Calculated properties

At the r2SCAN+rVV10 level, NbMo3SSe7 (P3m1, #156) ((0001) in-plane biaxial strain of -0.8%) shows a lattice constant a of 3.301 Å, a lattice constant c of 25.96 Å, a density of 6.544 g/cm³, a mean distance to the nearest neighbour of 2.520 Å, a shortest distance from Nb to its first shell of neighbours of 2.567 Å and a longest distance from Nb to its first shell of neighbours of 2.568 Å. At the r2SCAN meta-GGA level, In2Ga3As3Sb2 (R3m) (+1.5% uniaxial strain along [0001]) shows a lattice constant a of 4.252 Å, a lattice constant c of 53.27 Å, a density of 5.418 g/cm³, a mean distance to the nearest neighbour of 2.573 Å, a shortest distance from Sb to its first shell of neighbours of 2.635 Å and a longest distance from Sb to its first shell of neighbours of 2.828 Å.